Calculated properties

* HfO2 (space group Pca21), interstitial K: HSE K–O nearest-neighbour bond length for charge +1 2.26 angstrom, K–O nearest-neighbour bond length for charge 0 2.26 angstrom
* ferroelectric orthorhombic O2Zr, K_Zr center: DD-RSH-CAM (remark: this charge state isn't settled) K–O nearest-neighbour bond length for charge +3 2.41 angstrom, Δr(K) from the lattice site, q = +3 0.62 angstrom, K–O nearest-neighbour bond length for charge 0 2.41 angstrom, Δr(K) from the lattice site, q = 0 0.39 angstrom, K–O nearest-neighbour bond length for charge -1 2.41 angstrom, Δr(K) from the lattice site, q = -1 0.36 angstrom